Simulation summary

MoNiB₂ in Pnma | r2SCAN+rVV10 | density of states within about 0.4 eV of the Fermi level: 0.268 states/eV per atom
lithium hexachloroniobate in R-3, W_Nb center, on 1 of 4 sublattice sites | TPSS | net spin moment of the cell: 1 μB | largest spin moment on one atom: 0.697 μB
8H-SiC in P63mc, Pd substituting for Si (site 1 of 4), 12.5% Pd | TPSS (remark: doubtful) | net spin moment of the cell: 0.411 μB | largest spin moment on one atom: 0.120 μB
CaZrFe₄Si₄ in P4/mmm | DFT-HSE06 | density of states within about 0.4 eV of the Fermi level: 0.284 states/eV per atom | spin polarisation near the Fermi level: -30.11 %
Ta₄Nb₂C₃ in P3m1, P_C center (site 1 of 3), on 1 of 12 sublattice sites | DFT-PBEsol | density of states within about 0.4 eV of the Fermi level: 0.379 states/eV per atom
2H delafossite silver aluminium oxide, Nb_Ag center, on 1 of 8 sublattice sites | SCAN+rVV10 | net spin moment of the cell: 2.001 μB | largest spin moment on one atom: 1.110 μB
WHg₂TlF₆ in Immm, (010) face, 7.8 Å slab | DFT-HSE06 | calculated band gap: 0.00 eV
Ti₄VO₈ in C2/m | DFT-r2SCAN | lattice constant a: 10.02 Å | lattice constant b: 5.886 Å | lattice constant c: 5.729 Å